formula	case	functional	lowest Wiberg bond order from Ce to the ligand's carboxyl O	highest Wiberg bond order from Ce to the ligand's carboxyl O	lowest Wiberg bond order from Ce to water	highest Wiberg bond order from Ce to water
[Ce(C2O4)(H2O)7]⁺ in aqueous solution	capped square antiprismatic, doublet, ligand bound by 2 carboxyl O; ligand, in any protonation state: oxalate	ωB97M-V/SMD//B3LYP-D4 with no outer waters	0.39	0.42	0.27	0.28